Computed values

With N12, we obtain for L12 NbCo3 in Pm-3m an average volume per atom of 11.6 Å³/atom.
Calculations on Li2MnZrSe4 in P2/m (spin polarization neglected) with r2SCAN yield an electronic density of states near the Fermi level (within about 0.4 eV) of 0.772 states/eV per atom and an energy referenced to the solution from a ferromagnetic initial guess of 2681 meV per Mn atom.
Calculations on Ga3AsSeS2 in Cm with r2SCAN yield a me* of 0.37 m₀.
Calculations on MgZn5S4Te2 in R3 with PBEsol yield an E_onset (α = 10 μm⁻¹) of 3.087 eV, a reflectivity at 589 nm of 24.30 %, an index of refraction n for 589 nm light of 2.942, a k (589 nm) of 0.078, an index of refraction n for 193 nm light of 2.002 and a k (193 nm) of 2.184.
Calculations on PbCrF6 in Fm-3m with r2SCAN yield a largest local magnetic moment (spin contribution) of 1.788 Bohr magnetons.
With r2SCAN, we obtain for TiRu2MoN4 in P-3m1 (at p = 12 GPa) a lattice constant a of 2.846 Å, a unit-cell edge length c of 10.95 Å, a volumetric mass density of 8.696 g/cc, an average nearest-neighbor distance of 2.100 Å, a minimum distance from Mo to its nearest neighbors of 2.130 Å and a longest Mo bond length in the first coordination shell of 2.130 Å.
Calculations on Na3TaSeTe3 in R3m with MVS yield a hole effective mass (harmonic mean over directions) of 0.464 m₀.
Calculations on NiC2N2SeS in Cm (spins up-up-down) with PBEsol+SOC (remark: doubtful) yield a total energy relative to the ferromagnetically initialised calculation of 9.411 meV per Ni atom.